First-principles data

Formula & Space group & Theory & ΔEf [eV atom⁻¹] & experiment \\
\hline
NiTi2NbN5 & C2/m, no. 12 & r²SCAN & -1.1 & - \\
Sc3O4 & Cmcm, no. 63 & r²SCAN & -3.6 & - \\
delta′-NbN & P63/mmc & r²SCAN & -1.3 & NbN (phase not stated): formation enthalpy = -56.2 kcal/mol (298 K) \\
ScGaSb2 & Pmn21 & r²SCAN+rVV10 & -0.6 & - \\
CsFeO2 & Cc, no. 9 & HSE & -1.7 & - \\
AuSn2SiAs3 & P1 & r²SCAN+rVV10 & -0.1 & - \\
Tl2InTaS5 & P-1 & r²SCAN & -0.8 & - \\
Mg2CdTe3 & Cc, no. 9 & r²SCAN+rVV10 & -0.9 & - \\
Mn5Rh4Pt & R-3m & r²SCAN & -0.5 & - \\
Cu3Be & Fm-3m & r²SCAN & 0.0 & - \\
CuZr2O5 & Cmmm & r²SCAN & -2.9 & - \\
RhZn3As3 & C2/m & r²SCAN+rVV10 & -0.2 & - \\
PdCuC & P-3, no. 147 & r²SCAN & 0.0 & - \\
RuTaO5 & P2_1/c, no. 14 & r²SCAN & -2.0 & - \\
Ba2ScCrN4 & P-1, no. 2 & r²SCAN & -1.2 & - \\
RbNdTa2O6 & Cm, no. 8 & r²SCAN & -2.9 & - \\